Simulation summary

r²SCAN+rVV10 run on Ba₃O₁₄ in C2/m finished: average volume per atom = 16.4 Å³ per atom
HSE06 run on TlNbO4 in P2/c finished: ΔH_f = -1.87 eV/atom
r²SCAN run on Pd₂CsAs₂ in C2/m finished: bulk modulus K = 36 GPa
r²SCAN run on ScTi3Ni3Pt9 in P4/mmm finished: bulk modulus K = 235 GPa
evGW0 run on Ti₃Y₂O₇S₂ in Cmc2₁ finished: calculated E_gap = 3.14 eV
r²SCAN run on half-Heusler HfRhSb in F-43m finished: average volume per atom = 20.4 Å³ per atom
r²SCAN run on Pd₂RuCo₃ in P2₁/m, (001) surface plane (remark: on (001), next to Pd) finished: r2SCAN activation energy for H₂O dissociation from the gas phase = 1.17 eV, r2SCAN H₂O* dissociation barrier = 1.49 eV, r²SCAN transition state energy for dissociative chemisorption of H₂O = 1.17 eV, DFT-r2SCAN energy of side-by-side H₂O dissociation products = 0.70 eV
r²SCAN run on Pt₂Fe in Immm finished: magnetization M = 1.30 μB per atom
r²SCAN+rVV10 run on ScMoCo2SiAs in Pmn21 (remark: the magnetic order is undecided) finished: maximum local magnetic moment = 0.45 μ_B, saturation magnetic polarisation J_s = 0.00 T, abs(P(E_F)) = 0.00 %, energy advantage of parallel spin alignment over the best alternative arrangement = -3 meV per magnetic atom
r²SCAN run on Sc6Os6Ga16Al in Fm-3m finished: magnetization M = 0.00 μB per atom
HSE06 with spin-orbit coupling run on Sc₂CaTe₄ in P2/m finished: ΔE_g (smallest vertical gap minus band gap, HSE06 with SOC) = 0.00 eV, HSE06 energy gap without minus with spin-orbit interaction = 0.31 eV
r²SCAN run on CuNiY₆Ge₄ in P2/c finished: average volume per atom = 22.4 Å³ per atom
r²SCAN run on TiMo3C4 in R3m, (01-15) surface finished: specific surface energy = 3.06 J m⁻²
r²SCAN run on ZnAl4 in R-3m, (0001) surface, another cut finished: E_vac − E_F = 4.01 eV
r²SCAN run on GaPtRhFe₃ in Imm2 finished: density ρ = 11.21 g/cm³, energy above the lowest-energy combination of other phases = 40 meV per atom, crystal binding energy relative to isolated atoms = 5.00 eV/atom, electronic density of states at the Fermi level N(E_F) = 0.37 per eV per atom
r²SCAN run on AgCaGe in Pnma finished: bulk modulus K = 64 GPa
r²SCAN run on Sn₂Zn₂Ir₁₂Sc₄Cs in P4/mmm finished: elongation of the Wulff shape = 1, equilibrium crystal shape (ECS) flatness = 5.83, percentage area of the main crystallographic form in the equilibrium habit = 75 %, Wulff-shape surface energy Σγ_hkl A_hkl/ΣA_hkl = 0.65 J m⁻², formation energy of a 5-nanometer particle = -0.385 eV/atom, sphericity of the Wulff shape = 0.58
r²SCAN run on YTi31C32 in Pm-3m finished: average volume per atom = 10.3 Å³ per atom
r²SCAN+DMFT at 600 K with a fixed double counting run on Pd₂Co in Immm, double counting: fixed, kelvin: 600 finished: magnetic-ion share of the DMFT DOS at the gap edge where that share is smaller (0 if gapless or if a wide band sets the gap) = 0.00 %
r²SCAN run on Ba4CaZnSe2O12 in R-3m finished: calculated band gap with SOC = 1.17 eV
r²SCAN run on Al₄Ga₂Be₂O₁₁ in C2/c, (310) surface plane finished: specific surface energy = 1.61 J m⁻²
r²SCAN run on Zn5I2O12 in Pn-3, (111) surface finished: specific surface energy = 0.90 J m⁻²
RPBE run on Ga₂Pt₄Cr in Ibam, (110) surface plane finished: DFT-RPBE adsorption energy E_ads of H = -0.24 eV, OH adsorption energy (RPBE) = 0.00 eV, RPBE ΔΔE_ads (H − OH) = -0.24 eV
r²SCAN+rVV10 run on TiO2 in Pmmn finished: ΔH_f = -3.31 eV/atom [expt.: TiO2 (phase not stated): formation enthalpy = -218 kcal/mol (291 K, crystalline)]
r²SCAN run on WMgNaN₃ in C2/m finished: ΔH_f = -0.73 eV/atom
HSE06 run on half-Heusler NbRuSb in F-43m finished: calculated lowest direct bandgap = 2.32 eV, calculated band gap with SOC = 1.00 eV
r²SCAN run on OsSc₂Sr in Cmcm finished: density ρ = 4.99 g/cm³, crystal binding energy relative to isolated atoms = 4.77 eV/atom
r²SCAN run on V₂K₄O₇ in P2₁2₁2₁ finished: modulus of rigidity = 15 GPa, Young modulus = 39 GPa
HSE06 run on Ga₂GeTe₂ in P-3m1 finished: calculated lowest direct bandgap = 0.91 eV, calculated band gap with SOC = 0.76 eV
r²SCAN run on Ba₂GeN₂ in P4₂/mbc finished: modulus of rigidity = 19 GPa, Young modulus = 52 GPa
r²SCAN run on Sc2ZrTa2C4 in R-3m finished: magnetization M = 0.00 μB per atom
r²SCAN run on MnCo4Ga3 in Pmmm finished: modulus of rigidity = 94 GPa, Young modulus = 239 GPa